Calculated properties

hexagonal IrRhMg4Si2 in P-6m2, no. 187 by DFT-r2SCAN -> rhodium electric field gradient (Vzz) -1.44 ×10²¹ V/m², asymmetry parameter of the electric field gradient at Rh 0.00
tetragonal InAuSe2 in P-42_1m, no. 113 by r²SCAN+rVV10 -> indium electric field gradient (Vzz) -0.71 ×10²¹ V/m², asymmetry parameter of the electric field gradient at In 0.00, unsigned quadrupole coupling constant (QCC) of In 13.2 MHz, highest ν_NQR(In) 2.20 MHz, selenium electric field gradient (Vzz) 6.10 ×10²¹ V/m², asymmetry parameter of the electric field gradient at Se 0.30
hexagonal GaMoTi6 in P-6m2, no. 187 by DFT-r2SCAN -> molybdenum electric field gradient (Vzz) 2.79 ×10²¹ V/m², asymmetry parameter of the electric field gradient at Mo 0.00, unsigned quadrupole coupling constant (QCC) of Mo 1.48 MHz, highest ν_NQR(Mo) 0.445 MHz, gallium electric field gradient (Vzz) -1.76 ×10²¹ V/m², asymmetry parameter of the electric field gradient at Ga 0.00
monoclinic Be2RbF5 in C2, no. 5 by DFT-r2SCAN -> rubidium electric field gradient (Vzz) 4.67 ×10²¹ V/m², asymmetry parameter of the electric field gradient at Rb 0.11, unsigned quadrupole coupling constant (QCC) of Rb 15.1 MHz, highest ν_NQR(Rb) 7.55 MHz, beryllium electric field gradient (Vzz) -0.36 ×10²¹ V/m², asymmetry parameter of the electric field gradient at Be 0.12
stannite-type copper iron tin selenide by DFT-r2SCAN -> tin electric field gradient (Vzz) 1.06 ×10²¹ V/m², asymmetry parameter of the electric field gradient at Sn 0.16, selenium electric field gradient (Vzz) 24.4 ×10²¹ V/m², asymmetry parameter of the electric field gradient at Se 0.04
BiCO3 in R-3m by r²SCAN+rVV10 -> oxygen electric field gradient (Vzz) 9.57 ×10²¹ V/m², asymmetry parameter of the electric field gradient at O 0.19, unsigned quadrupole coupling constant (QCC) of O 5.93 MHz, highest ν_NQR(O) 1.77 MHz
orthorhombic AlTa3N in Cmcm, no. 63 by DFT-r2SCAN -> aluminum electric field gradient (Vzz) -1.71 ×10²¹ V/m², asymmetry parameter of the electric field gradient at Al 0.94, unsigned quadrupole coupling constant (QCC) of Al 6.07 MHz, highest ν_NQR(Al) 1.62 MHz, nitrogen electric field gradient (Vzz) -1.37 ×10²¹ V/m², asymmetry parameter of the electric field gradient at N 0.77
monoclinic Pt6La2Sb in C2/m, no. 12 by DFT-r2SCAN -> lanthanum electric field gradient (Vzz) 3.56 ×10²¹ V/m², asymmetry parameter of the electric field gradient at La 0.45, unsigned quadrupole coupling constant (QCC) of La 17.7 MHz, highest ν_NQR(La) 3.72 MHz, antimony electric field gradient (Vzz) 3.48 ×10²¹ V/m², asymmetry parameter of the electric field gradient at Sb 0.61
monoclinic TaYbEu2O6 in C2/m, no. 12 by DFT-r2SCAN -> europium electric field gradient (Vzz) -13.7 ×10²¹ V/m², asymmetry parameter of the electric field gradient at Eu 0.62, unsigned quadrupole coupling constant (QCC) of Eu 299 MHz, highest ν_NQR(Eu) 84.1 MHz, tantalum electric field gradient (Vzz) -4.86 ×10²¹ V/m², asymmetry parameter of the electric field gradient at Ta 0.53
orthorhombic Ba3P3O10Cl in Pca2_1, no. 29 by DFT-r2SCAN -> chlorine electric field gradient (Vzz) 1.69 ×10²¹ V/m², asymmetry parameter of the electric field gradient at Cl 0.44, unsigned quadrupole coupling constant (QCC) of Cl 3.34 MHz, highest ν_NQR(Cl) 1.72 MHz
trigonal Sr2BaAs2 in P-3m1, no. 164 by r²SCAN+rVV10 -> barium electric field gradient (Vzz) 1.96 ×10²¹ V/m², asymmetry parameter of the electric field gradient at Ba 0.00, unsigned quadrupole coupling constant (QCC) of Ba 11.2 MHz, highest ν_NQR(Ba) 5.59 MHz, strontium electric field gradient (Vzz) 3.65 ×10²¹ V/m², asymmetry parameter of the electric field gradient at Sr 0.00
tetragonal AgCuY2 in P4/mmm, no. 123 by DFT-r2SCAN -> silver electric field gradient (Vzz) -1.43 ×10²¹ V/m², asymmetry parameter of the electric field gradient at Ag 0.00
tetragonal NiBa2F6 in I4/mmm, no. 139 by r²SCAN+U -> barium electric field gradient (Vzz) 0.82 ×10²¹ V/m², asymmetry parameter of the electric field gradient at Ba 0.00, unsigned quadrupole coupling constant (QCC) of Ba 4.67 MHz, highest ν_NQR(Ba) 2.33 MHz, nickel electric field gradient (Vzz) -5.97 ×10²¹ V/m², asymmetry parameter of the electric field gradient at Ni 0.00
orthorhombic CuLa2NaS4 in Cmcm, no. 63 by r²SCAN+rVV10 -> sodium electric field gradient (Vzz) 0.29 ×10²¹ V/m², asymmetry parameter of the electric field gradient at Na 0.55, unsigned quadrupole coupling constant (QCC) of Na 0.724 MHz, highest ν_NQR(Na) 0.380 MHz, lanthanum electric field gradient (Vzz) -1.50 ×10²¹ V/m², asymmetry parameter of the electric field gradient at La 0.83
β-calcium tetrahydroborate in P4_2/m, no. 84 by DFT-r2SCAN -> calcium electric field gradient (Vzz) 1.72 ×10²¹ V/m², asymmetry parameter of the electric field gradient at Ca 0.87, unsigned quadrupole coupling constant (QCC) of Ca 1.70 MHz, highest ν_NQR(Ca) 0.335 MHz, boron electric field gradient (Vzz) -0.149 ×10²¹ V/m², asymmetry parameter of the electric field gradient at B 0.17
monoclinic AcKCs2Cl6 in P2_1/c, no. 14 by r²SCAN+rVV10 -> cesium electric field gradient (Vzz) -2.62 ×10²¹ V/m², asymmetry parameter of the electric field gradient at Cs 0.32, unsigned quadrupole coupling constant (QCC) of Cs 0.217 MHz, highest ν_NQR(Cs) 0.046 MHz, potassium electric field gradient (Vzz) 0.44 ×10²¹ V/m², asymmetry parameter of the electric field gradient at K 0.41
rhombohedral Sc3Li3GeS8 in R-3m, no. 166 by DFT-r2SCAN -> lithium electric field gradient (Vzz) 0.018 ×10²¹ V/m², asymmetry parameter of the electric field gradient at Li 0.14, unsigned quadrupole coupling constant (QCC) of Li 0.018 MHz, highest ν_NQR(Li) 0.009 MHz, scandium electric field gradient (Vzz) 1.09 ×10²¹ V/m², asymmetry parameter of the electric field gradient at Sc 0.23
monoclinic PaNaRb2Se4 in P2/m, no. 10 by r²SCAN+rVV10 -> sodium electric field gradient (Vzz) 0.29 ×10²¹ V/m², asymmetry parameter of the electric field gradient at Na 0.80, unsigned quadrupole coupling constant (QCC) of Na 0.731 MHz, highest ν_NQR(Na) 0.403 MHz, protactinium electric field gradient (Vzz) -25.3 ×10²¹ V/m², asymmetry parameter of the electric field gradient at Pa 0.96
trigonal RhHgLiF6 in P-31c, no. 163 by DFT-r2SCAN -> fluorine electric field gradient (Vzz) 14.3 ×10²¹ V/m², asymmetry parameter of the electric field gradient at F 0.52
orthorhombic Mo2TbKO8 in Pbcn, no. 60 by DFT-r2SCAN -> potassium electric field gradient (Vzz) 1.35 ×10²¹ V/m², asymmetry parameter of the electric field gradient at K 0.57, unsigned quadrupole coupling constant (QCC) of K 1.97 MHz, highest ν_NQR(K) 1.04 MHz, molybdenum electric field gradient (Vzz) -8.66 ×10²¹ V/m², asymmetry parameter of the electric field gradient at Mo 0.39
Nb4GeC2S in P-6m2 by DFT-r2SCAN -> sulfur electric field gradient (Vzz) 3.02 ×10²¹ V/m², asymmetry parameter of the electric field gradient at S 0.00, unsigned quadrupole coupling constant (QCC) of S 5.06 MHz, highest ν_NQR(S) 2.53 MHz
La3Ag2Ga3 in Cmcm by DFT-r2SCAN -> silver electric field gradient (Vzz) 9.68 ×10²¹ V/m², asymmetry parameter of the electric field gradient at Ag 0.28
tetragonal GaPt4Ge in P4/mmm, no. 123 by DFT-r2SCAN -> gallium electric field gradient (Vzz) 0.04 ×10²¹ V/m², germanium electric field gradient (Vzz) 0.13 ×10²¹ V/m², asymmetry parameter of the electric field gradient at Ge 0.00, unsigned quadrupole coupling constant (QCC) of Ge 0.599 MHz, highest ν_NQR(Ge) 0.100 MHz
orthorhombic PtY2Sb in Amm2, no. 38 by r²SCAN+rVV10 -> antimony electric field gradient (Vzz) -9.85 ×10²¹ V/m², asymmetry parameter of the electric field gradient at Sb 0.34, unsigned quadrupole coupling constant (QCC) of Sb 129 MHz, highest ν_NQR(Sb) 37.9 MHz
BaPt2InGa in P4/nmm by DFT-r2SCAN -> barium electric field gradient (Vzz) 2.79 ×10²¹ V/m², asymmetry parameter of the electric field gradient at Ba 0.00, unsigned quadrupole coupling constant (QCC) of Ba 15.9 MHz, highest ν_NQR(Ba) 7.95 MHz, indium electric field gradient (Vzz) -1.07 ×10²¹ V/m², asymmetry parameter of the electric field gradient at In 0.00
trigonal UAgKCl6 in P-31c, no. 163 by r²SCAN+U -> chlorine electric field gradient (Vzz) -4.32 ×10²¹ V/m², asymmetry parameter of the electric field gradient at Cl 0.34, unsigned quadrupole coupling constant (QCC) of Cl 8.53 MHz, highest ν_NQR(Cl) 4.35 MHz
trigonal Sn4Co in P3_121, no. 152 by DFT-r2SCAN -> cobalt electric field gradient (Vzz) -1.17 ×10²¹ V/m², asymmetry parameter of the electric field gradient at Co 0.82, unsigned quadrupole coupling constant (QCC) of Co 11.9 MHz, highest ν_NQR(Co) 2.36 MHz
tetragonal AlPd2Hf2Sb in I-42d, no. 122 by DFT-r2SCAN -> hafnium electric field gradient (Vzz) -9.98 ×10²¹ V/m², asymmetry parameter of the electric field gradient at Hf 0.94, unsigned quadrupole coupling constant (QCC) of Hf 813 MHz, highest ν_NQR(Hf) 158 MHz, aluminum electric field gradient (Vzz) -0.25 ×10²¹ V/m², asymmetry parameter of the electric field gradient at Al 0.00
BaHo2CoO5 in Pnma by r²SCAN+U -> barium electric field gradient (Vzz) 10.4 ×10²¹ V/m², asymmetry parameter of the electric field gradient at Ba 0.07, unsigned quadrupole coupling constant (QCC) of Ba 59.6 MHz, highest ν_NQR(Ba) 29.8 MHz, cobalt electric field gradient (Vzz) 9.77 ×10²¹ V/m², asymmetry parameter of the electric field gradient at Co 0.53
hexagonal CaSr2Si6 in P6/mmm, no. 191 by DFT-r2SCAN -> calcium electric field gradient (Vzz) -0.21 ×10²¹ V/m², asymmetry parameter of the electric field gradient at Ca 0.00, unsigned quadrupole coupling constant (QCC) of Ca 0.210 MHz, highest ν_NQR(Ca) 0.045 MHz, silicon electric field gradient (Vzz) -2.65 ×10²¹ V/m², asymmetry parameter of the electric field gradient at Si 0.23
cubic Rh3PaH in Pm-3m, no. 221 by DFT-r2SCAN -> protactinium electric field gradient (Vzz) 0.00 ×10²¹ V/m², rhodium electric field gradient (Vzz) -4.44 ×10²¹ V/m², asymmetry parameter of the electric field gradient at Rh 0.00, hydrogen electric field gradient (Vzz) 0.00 ×10²¹ V/m²
orthorhombic RhCo2Mo in Cmcm, no. 63 by DFT-r2SCAN -> molybdenum electric field gradient (Vzz) -3.44 ×10²¹ V/m², asymmetry parameter of the electric field gradient at Mo 0.19, unsigned quadrupole coupling constant (QCC) of Mo 1.83 MHz, highest ν_NQR(Mo) 0.545 MHz, cobalt electric field gradient (Vzz) 2.13 ×10²¹ V/m², asymmetry parameter of the electric field gradient at Co 0.97